Crystal & Symmetry & Theory & Density of states within about 0.2 eV of the Fermi level [states/eV per atom] & Mean Fermi velocity [10⁵ m/s] & Spin polarisation near the Fermi level [%] & Largest spin moment on one atom [μB] \\
\hline
cubic FeNiSn & F-43m & WC & 1.707 & 1.766 & -76.05 & 2.822 \\